DFT results

[PBEsol + Boltzmann transport with electron-phonon scattering] ordered Mg₀.₅Cd₀.₅ [Pmma, No. 51], axes b < a < c (remark: the same calculation in r2SCAN missed its lab check on Hall coefficients for a constant mean free path): weak-field ordinary Hall coefficient at 295 K with the magnetic field along the a axis = 0.610 ×10⁻¹⁰ m³/C, ordinary Hall effect (OHE) coefficient in a weak b-axis magnetic field at 295 K (negative for electrons) = 0.319 ×10⁻¹⁰ m³/C, ordinary part of the weak-field Hall coefficient at 295 K for H//c (R_H < 0 if electron-like) = 1.33 ×10⁻¹⁰ m³/C, orientationally averaged weak-field ordinary Hall coefficient at 295 K = 0.753 ×10⁻¹⁰ m³/C, Hall mobility μ_H limited by electron-phonon scattering (T = 295 K, from orientationally averaged quantities) = 12 cm² V⁻¹ s⁻¹
[r²SCAN + SOC + Boltzmann transport with a constant relaxation time] Y₂ReC₂ [Pnma, No. 62], r2SCAN structure, axes b < a < c (remark: the same calculation in r2SCAN missed its lab check on Hall coefficients for a constant mean free path; the mean Hall coefficient's sign depends on the scattering that is assumed): weak-field ordinary Hall coefficient at 295 K with the magnetic field along the a axis = -3.83 ×10⁻¹⁰ m³/C, ordinary Hall effect (OHE) coefficient in a weak b-axis magnetic field at 295 K (negative for electrons) = 14.6 ×10⁻¹⁰ m³/C, ordinary part of the weak-field Hall coefficient at 295 K for H//c (R_H < 0 if electron-like) = -8.17 ×10⁻¹⁰ m³/C, orientationally averaged weak-field ordinary Hall coefficient at 295 K = 0.861 ×10⁻¹⁰ m³/C
[r²SCAN + Boltzmann transport with a constant relaxation time] LaTe3 [Cmcm], r2SCAN structure, axes a < c < b (remark: this method missed its lab check on Hall coefficients for a constant mean free path; without dispersion, so weakly bound layers or chains may lie too far apart; may not be converged; so anisotropic that a polycrystal's value can lie far from the mean; numerically unsure, as it hardly conducts in one direction): weak-field ordinary Hall coefficient at 295 K with the magnetic field along the a axis = -9.05 ×10⁻¹⁰ m³/C, ordinary Hall effect (OHE) coefficient in a weak b-axis magnetic field at 295 K (negative for electrons) = 0.589 ×10⁻¹⁰ m³/C, ordinary part of the weak-field Hall coefficient at 295 K for H//c (R_H < 0 if electron-like) = -8.58 ×10⁻¹⁰ m³/C, orientationally averaged weak-field ordinary Hall coefficient at 295 K = -5.68 ×10⁻¹⁰ m³/C
[r²SCAN + SOC + Boltzmann transport with a constant mean free path] CaPdCd₂ [Pnma, No. 62], r2SCAN structure, axes c < a < b (remark: the same calculation in r2SCAN missed its lab check; the mean Hall coefficient's sign depends on the scattering that is assumed): weak-field ordinary Hall coefficient at 295 K with the magnetic field along the a axis = -0.400 ×10⁻¹⁰ m³/C, ordinary Hall effect (OHE) coefficient in a weak b-axis magnetic field at 295 K (negative for electrons) = -1.01 ×10⁻¹⁰ m³/C, ordinary part of the weak-field Hall coefficient at 295 K for H//c (R_H < 0 if electron-like) = 3.69 ×10⁻¹⁰ m³/C, orientationally averaged weak-field ordinary Hall coefficient at 295 K = 0.761 ×10⁻¹⁰ m³/C